DFT results

When Sc2SnTe4 (space group C2/m, monoclinic) (temperature: 300, grain: 50) is calculated with Boltzmann equation in r2SCAN, the isotropic average of the lattice thermal conductivity tensor at 300 K (Boltzmann transport, r2SCAN meta-GGA) is 1.55 W/mK, the r2SCAN BTE phonon thermal conductivity κph in the direction of poorest heat conduction at 300 K is 1.07 W/mK, the max/min LTC anisotropy at 300 K (DFT-r2SCAN + BTE) is 1.93, the mean relative phonon linewidth at 300 K (BTE, r2SCAN) is 3.18 %, the relative coherence contribution to the lattice thermal conductivity at 300 K (BTE, r2SCAN) is 8.02 % and the r2SCAN orientationally averaged lattice thermal conductivity κ_lat for 50 nm grains at 300 K is 1 W/mK.